First-principles data

r2SCAN+rVV10 run on trigonal NaYZn2S4 (space group P-3m1) finished: magnetic moment = 0.00 μB per atom
r2SCAN+rVV10 run on orthorhombic Rb2In2Te3Se (space group Fmm2) finished: magnetic moment = 0.00 μB per atom
DFT-r2SCAN run on triclinic La23ThOTe46 (space group P1) finished: magnetic moment = 0.00 μB per atom
DFT-r2SCAN run on triclinic Cs8Co3MnW2Re2N14 (space group P1) finished: magnetic moment = 0.00 μB per atom